SevenNet-l3i5 (machine-learned potential) run on Fe₅Co₆Ga in Immm (remark: without LO-TO splitting) finished: top zone-centre optical mode = 277 cm^-1
LAK run on C15 TiCo2 in Fd-3m, In substituting for Ti, 1 in 8 finished: near-Fermi-level density of states (DOS, window half-width ≈ 0.4 eV) = 1.322 states/eV per atom
rVV10 run on BiSb2GaSe6 in Cm, sheet, 3 layers finished: computed band gap Eg = 0.41 eV
BLYP run on Ba₂InGa₇ in P4̄m2, neutral oxygen at an interstitial site, 30 atoms/cell finished: near-Fermi-level density of states (DOS, window half-width ≈ 0.4 eV) = 0.275 states/eV per atom
r2SCAN run on La₄CoNi₃O₁₀ in P1̄ finished: magnetization M = 0.28 Bohr magnetons per atom
r2SCAN run on 1T-niobium ditelluride, 2D sheet, thickness of 4 layers finished: near-Fermi-level density of states (DOS, window half-width ≈ 0.2 eV) = 0.624 states/eV per atom
MACE-MPA-0 (machine-learned potential) run on Hg3AsS4Br in P63mc, In substituting for Hg, 1 in 12 finished: substitution energy E_sub = -0.76 eV
HSE06 run on Ti2Ta in P6/mmm (remark: doubtful: it includes the strain energy of another functional's geometry) finished: formation energy from the elements = 0.07 eV/atom
LDA+U run on BaSrNi₂O₆ in P6̄m2 finished: electron band mass = 1.30 m_0
optB88-vdW run on MnPdP (100) surface in P4/nmm, thickness t = 9.1 Å finished: magnetization M = 0.87 Bohr magnetons per atom
PET-OMat-S (machine-learned potential) run on TiTaNbRh in P4mm, (110) surface, 4.5 Å film finished: surface formation energy = 2.02 J m-2
HSE06 run on Mg₃Pt₄Zn in C2/m finished: near-Fermi-level density of states (DOS, window half-width ≈ 0.4 eV) = 0.196 states/eV per atom
PET-OMat-S (machine-learned potential) run on Cu8Ge in I4/mmm, (100) surface, 3.8 Å film finished: surface formation energy = 1.64 J m-2
HSE06 run on Sr₂Zn₄AlSn₃ in P4̄m2, strontium-site sodium, 1 of 8 replaced finished: near-Fermi-level density of states (DOS, window half-width ≈ 0.4 eV) = 0.199 states/eV per atom
HSE06 run on NaNiSO₄F in C2/c, sodium-site lithium, 1 of 4 replaced (remark: not the ground state) finished: computed widest gap in the density of states around EF = 5.394 eV, computed energy of the lowest unoccupied state relative to the highest occupied state = 5.394 eV, net magnetic moment of the simulation cell (spin only) = 8 μ_B, highest spin moment of any atom = 1.785 μ_B
BEEF-vdW run on SrPb₄SeS₄ in Imm2 finished: formation energy from the elements = -0.96 eV/atom